DFT results

formula & space group & functional & density of states within about 0.2 eV of the Fermi level [states/eV per atom] & mean Fermi velocity [10⁵ m/s] \\
\hline
ZrCoNiZn & F222 & LAK & 0.500 & 3.884 \\